Relaxed structures from a DFT study of Si at the Σ3 (110) twist grain boundary in bcc W

They can include metastable forms and reference structures, such as a clean host or a free molecule. Learned potentials proposed many of the starting structures, and made any amorphous part.

A bicrystal and its third vector (SiW155), relaxed in r2SCAN:
156
Lattice="7.7624 5.4888 0.002 -7.7624 5.4888 -0.0071 3.8983 -0.0135 29.2747" pbc="T T T"
W -5.151 3.652 -0.005
W 2.613 6.399 -0.004
W 1.291 1.826 2.206
W 3.882 2.74 2.224
W -1.29 3.656 2.204
W 1.291 4.57 2.208
W -3.881 5.485 2.217
W 3.883 5.484 2.224
W -1.29 6.4 2.199
W 6.472 6.4 2.206
W 1.291 7.314 2.209
W 3.882 8.23 2.224
W -1.289 9.144 2.199
W 1.291 10.059 2.207
W 0 2.74 4.439
W 2.586 3.658 4.448
W -2.585 4.568 4.446
W 5.177 4.568 4.448
W 0.001 5.484 4.434
W 7.763 5.485 4.441
W -5.177 6.402 4.44
W 2.586 6.403 4.448
W -2.585 7.312 4.44
W 5.177 7.312 4.448
W 0 8.229 4.435
W 2.587 9.146 4.448
W 1.293 1.826 6.688
W 3.882 2.74 6.687
W -1.291 3.653 6.686
W 1.293 4.571 6.689
W -3.879 5.483 6.681
W 3.884 5.484 6.69
W -1.291 6.398 6.682
W 6.471 6.398 6.688
W 1.294 7.314 6.689
W 3.883 8.227 6.689
W -1.29 9.142 6.681
W 1.293 10.059 6.688
W 0.002 2.74 8.931
W 2.588 3.658 8.93
W -2.584 4.565 8.927
W 5.178 4.568 8.927
W 0.004 5.485 8.929
W 7.762 5.482 8.933
W -5.174 6.401 8.918
W 2.587 6.4 8.934
W -2.581 7.312 8.919
W 5.177 7.309 8.931
W 0.004 8.226 8.93
W 2.587 9.142 8.929
W 3.889 2.738 11.146
W -3.876 5.483 11.137
W 1.294 1.824 11.157
W -1.286 3.657 11.166
W 6.475 3.653 11.173
W 1.292 4.57 11.175
W 3.871 5.484 11.168
W -1.283 6.397 11.163
W 6.471 6.4 11.166
W 1.297 7.312 11.173
W 3.875 8.218 11.162
W 1.293 10.06 11.153
W 2.608 0.924 13.363
W 0.007 2.738 13.442
W 2.611 3.656 13.361
W -2.588 4.552 13.369
W 5.167 4.564 13.379
W 7.77 5.486 13.437
W -2.588 7.297 13.362
W 5.164 7.301 13.367
W -0.006 8.241 13.437
W 2.604 9.169 13.367
W 0.001 5.481 13.46
W 2.562 6.413 13.466
W 1.31 0.905 15.74
W 3.902 2.727 15.675
W -3.858 5.473 15.664
W 3.911 5.48 15.677
W -1.265 7.29 15.744
W 6.505 7.29 15.744
W 3.907 8.217 15.693
W 1.316 9.123 15.733
W 1.306 3.653 15.752
W 6.509 4.539 15.751
W -1.238 4.558 15.754
Si 1.263 6.388 15.828
W 2.609 4.571 17.927
W -2.564 6.388 17.943
W 0.048 8.189 17.932
W 2.617 10.044 17.946
W 2.619 1.806 17.951
W 0.033 2.719 17.964
W -2.56 3.643 17.954
W 5.2 3.639 17.956
W 0.023 5.462 17.979
W 7.791 5.47 17.966
W 5.206 6.383 17.954
W 2.632 7.297 17.962
W 3.904 2.731 20.176
W 1.324 3.636 20.193
W 6.505 4.541 20.18
W -1.268 4.55 20.192
W -3.852 5.468 20.178
W 3.913 5.465 20.191
W 1.327 6.383 20.188
W 9.087 6.383 20.191
W -1.268 7.298 20.187
W 6.496 7.295 20.19
W 3.912 8.214 20.184
W 1.323 9.13 20.184
W 2.619 1.808 22.428
W 0.031 2.726 22.433
W 5.206 3.641 22.431
W 2.618 4.553 22.428
W 0.031 5.469 22.431
W 7.793 5.469 22.435
W -2.555 6.386 22.418
W 5.207 6.385 22.425
W 2.617 7.297 22.423
W 0.032 8.214 22.429
W 5.206 9.129 22.434
W 2.619 10.04 22.421
W -3.852 5.471 24.649
W 3.912 2.723 24.652
W 1.321 3.639 24.67
W -1.261 4.554 24.668
W 6.501 4.555 24.669
W 3.911 5.47 24.655
W 1.321 6.384 24.663
W 9.083 6.384 24.67
W -1.26 7.298 24.664
W 6.503 7.297 24.673
W 3.912 8.213 24.654
W 1.321 9.129 24.664
W 2.626 1.8 26.882
W 5.197 3.652 26.88
W 2.629 4.546 26.878
W 0.031 5.467 26.947
W -2.565 6.396 26.873
W 5.198 6.397 26.882
W 2.627 7.29 26.874
W 0.029 8.212 26.946
W 5.198 9.144 26.88
W 2.627 10.033 26.873
W 0.031 2.723 26.951
W 7.793 5.467 26.954
W 3.916 2.716 29.196
W -3.847 5.461 29.187
W 3.915 5.461 29.194
W 3.916 8.206 29.197
W 6.51 3.64 29.269
W 1.318 4.531 29.267
W 9.079 4.531 29.269
W -1.251 6.384 29.263
W 1.318 7.276 29.263
W 9.081 7.276 29.271

A bicrystal and its third vector (SiW77), relaxed in r2SCAN:
78
Lattice="7.7624 0 0.0092 0 5.4888 -0.0032 3.9161 -0.0171 29.2514" pbc="T T T"
W 6.476 0.898 2.208
W 1.295 1.813 2.209
W 3.885 2.728 2.226
W 6.476 3.642 2.208
W 1.295 4.558 2.209
W 3.885 5.471 2.222
W 2.59 0.9 4.449
W 5.181 1.81 4.449
W 7.767 2.727 4.443
W 2.591 3.644 4.45
W 7.767 5.471 4.439
W 5.181 4.555 4.45
W 6.477 0.896 6.691
W 1.298 1.812 6.691
W 3.887 2.726 6.689
W 6.477 3.639 6.69
W 1.297 4.557 6.69
W 3.889 5.47 6.689
W 2.593 0.899 8.931
W 5.185 1.808 8.932
W 7.771 2.725 8.937
W 2.594 3.642 8.932
W 5.182 4.554 8.931
W 7.77 5.47 8.933
W 6.484 0.896 11.17
W 9.067 1.811 11.173
W 3.888 2.714 11.159
W 6.484 3.644 11.176
W 9.063 4.561 11.168
W 3.882 5.47 11.16
W 5.177 1.794 13.361
W 7.769 2.744 13.434
W 2.62 3.659 13.352
W 5.178 4.545 13.375
W 2.58 0.916 13.452
W 7.776 5.478 13.455
W 3.936 -0.008 15.654
W 6.532 1.815 15.734
W 3.935 2.732 15.674
W 9.104 3.651 15.727
W 6.561 4.565 15.744
Si 9.053 0.91 15.812
W 5.235 0.905 17.931
W 2.662 1.816 17.938
W 7.845 2.701 17.918
W 5.233 3.651 17.936
W 2.64 4.582 17.903
W 7.82 5.469 17.959
W 9.123 0.902 20.172
W 6.528 1.815 20.17
W 3.94 2.739 20.153
W 9.121 3.645 20.174
W 6.534 4.548 20.162
W 3.947 5.474 20.164
W 7.828 -0.012 22.414
W 5.242 0.904 22.398
W 10.416 1.815 22.408
W 7.829 2.733 22.412
W 5.241 3.647 22.412
W 10.417 4.558 22.405
W 3.947 -0.01 24.635
W 9.12 0.901 24.645
W 3.949 2.731 24.629
W 9.121 3.646 24.648
W 6.538 4.562 24.645
W 6.539 1.815 24.651
W 5.235 0.915 26.858
W 10.426 1.81 26.861
W 7.83 2.724 26.929
W 5.237 3.664 26.857
W 10.428 4.554 26.857
W 7.831 5.467 26.928
W 6.55 0.875 29.246
W 9.119 1.766 29.247
W 3.953 2.703 29.174
W 6.548 3.617 29.245
W 9.119 4.51 29.245
W 3.953 5.447 29.167
